According to r2SCAN meta-GGA, Y$_4$PS$_2$ [C2/m] has a reflectance (450 nm) of 29 %, a reflectance (550 nm) of 35 %, a reflectance (633 nm) of 37 % and a reflectance (650 nm) of 38 %.
At the r2SCAN meta-GGA level, VCo2Rh [P4/mmm] shows a reflectance (450 nm) of 69 %, a reflectance (550 nm) of 69 %, a reflectance (633 nm) of 67 % and a reflectance (650 nm) of 67 %.
According to r2SCAN meta-GGA, Ti$_6$C$_4$P [Cmcm] has a reflectance (450 nm) of 47 %, a reflectance (550 nm) of 47 %, a reflectance (633 nm) of 48 % and a reflectance (650 nm) of 48 %.
At the r2SCAN meta-GGA level, the cobalt phosphide CoP$_3$ [Im$\bar{3}$] shows a reflectance (450 nm) of 49 %, a reflectance (550 nm) of 47 %, a reflectance (633 nm) of 45 % and a reflectance (650 nm) of 44 %.
According to r2SCAN meta-GGA, the scandium titanium boride Sc$_2$TiB$_6$ [P6/mmm] has a reflectance (450 nm) of 45 %, a reflectance (550 nm) of 47 %, a reflectance (633 nm) of 41 % and a reflectance (650 nm) of 39 %.
At the r2SCAN meta-GGA level, shandite (Ni$_3$Pb$_2$S$_2$) shows a reflectance (450 nm) of 50 %, a reflectance (550 nm) of 50 %, a reflectance (633 nm) of 48 % and a reflectance (650 nm) of 47 %.
According to r2SCAN meta-GGA, MnCo2PtN [P4/mmm] has a reflectance (450 nm) of 48 %, a reflectance (550 nm) of 54 %, a reflectance (633 nm) of 51 % and a reflectance (650 nm) of 51 %.
According to r2SCAN meta-GGA, intermetallic Mg$_4$AgGa$_3$ [Pmma] has a reflectance (450 nm) of 71 %, a reflectance (550 nm) of 77 %, a reflectance (633 nm) of 84 % and a reflectance (650 nm) of 85 %.
At the r2SCAN meta-GGA level, intermetallic Sc$_3$Ir$_4$In [R$\bar{3}$m] shows a reflectance (450 nm) of 37 %, a reflectance (550 nm) of 49 %, a reflectance (633 nm) of 57 % and a reflectance (650 nm) of 58 %.
According to r2SCAN meta-GGA, intermetallic HfNb$_2$Mo$_2$ [Cmcm] has a reflectance (450 nm) of 53 %, a reflectance (550 nm) of 57 %, a reflectance (633 nm) of 60 % and a reflectance (650 nm) of 60 %.
At the r2SCAN meta-GGA level, GaSb$_2$O$_6$ [P4$_2$/mnm] shows a reflectance (450 nm) of 10 %, a reflectance (550 nm) of 6 %, a reflectance (633 nm) of 3 % and a reflectance (650 nm) of 3 %.
According to r2SCAN meta-GGA, intermetallic Sc$_2$AuIn [Fm$\bar{3}$m] has a reflectance (450 nm) of 41 %, a reflectance (550 nm) of 43 %, a reflectance (633 nm) of 41 % and a reflectance (650 nm) of 41 %.